Computed values

Ga2SeS in P-3m1, at 300 K / r²SCAN+rVV10 / median speed (heat carriers along the worst direction) 1.3 km/s / median lifetime (heat carriers along the worst direction) 81 ps
wurtzite-stannite Ag2ZnGeS4 / DFT-r2SCAN (remark: signs depend on the cell's orientation) / Pockels coefficient (r33) -3.83 pm/V / Pockels coefficient (r23) 2.09 pm/V / Pockels coefficient (r42) 1.51 pm/V / Pockels coefficient (r51) 1.19 pm/V / Pockels coefficient (r13) 0.60 pm/V